Computed values

crystal; space group; system; functional; E_f [eV atom⁻¹]; experimental value
dipalladium silicide (Pd2Si); I4/mmm; no spin; r2SCAN meta-GGA; -0.6; Pd2Si (P-62m): formation enthalpy -240 kJ/mol (298 K)
LiCoCrO7P; P1; -; r2SCAN+U; -2.0; -